Computed values

HSE run on WPt2Cu [P4/mmm], +1.5% biaxial strain in the (100) plane, other dimensions held finished: DOS within ~0.2 eV of E_F = 0.297 states/eV per atom, ⟨v_F⟩ = 7.622 10⁵ m/s, E(ε) − E(0) = 10.77 meV atom⁻¹, average in-plane normal stress (+ tensile, − compressive) = 7.673 GPa
HISS run on CaCu2Au3 [P6/mmm], on the lattice of CaCu2Zn3 finished: DOS within ~0.2 eV of E_F = 0.230 states/eV per atom